First-principles data

With r2SCAN0, we obtain for M-niobium pentoxide a theoretical band-gap energy of 3.85 eV. Experiment gives Nb2O5 (phase not stated) a band gap of 3.4 eV (approximate). Calculations on CsO$_{2}$Cl (Cmcm) ((100) in-plane biaxial strain of -1.5%) with HSE06 yield a theoretical band-gap energy of 4.34 eV.